Computed values

| compound | space group | functional | remark | result |
|---|---|---|---|---|
| Pb3S2BrCl | Cm, monoclinic | DFT (PBEsol) | - | lowest optical-branch frequency at the BZ center (negative for an imaginary mode) 43.03 cm-1 |
| In5PAs3Sb | R3m, rhombohedral | PET-OMat-S (machine-learned potential) | without LO-TO splitting | highest phonon wavenumber at q = 0 (without LO–TO splitting) 288 cm-1 |